When TaNbC2 (space group I41/amd) (temperature: 1600) is calculated with PET-MAD, the max(αa, αb, αc) − min(αa, αb, αc) for 300–1600 K (MD, universal ML potential) is 0.3 ppm/K.
When VOsIrZn (space group F-43m) (temperature: 1600) is calculated with PET-MAD, the max(αa, αb, αc) − min(αa, αb, αc) for 300–1600 K (MD, universal ML potential) is 0.0 ppm/K.